Calculated properties

H_i in a-In-Ga-Zn-O (In:Ga:Zn = 1:3:2), mean over 5 sites with 1 Ga around the site, Fermi level at the conduction band minimum, against ½H2 by HSE06 (remark: a learned potential made the glass; not checked against measurements) → formation energy in charge state -1 (hydride configurations only for charge -1) 0.86 eV
atomic H adsorbed on Al-terminated θ-CuAl2(001) precovered with 4.1 C2H5 per nm², supercell area of 1.46 nm² by rev-vdW-DF2 (remark: this method missed its lab check on clean surfaces; the surface itself rearranges) → formation energy E_f with respect to gaseous H2 -0.16 eV, change in adsorption energy relative to the clean surface (positive = weaker binding) -0.07 eV